Sr2LuSbO6 (No. 225), compare: structure by LDA against the same structure -> LDA energy relative to the lower-energy structure reported for its trial 50 meV atom⁻¹
LiTlO2 (No. 141), compare: structure by LDA against the same structure -> LDA energy relative to the lower-energy structure reported for its trial 6 meV atom⁻¹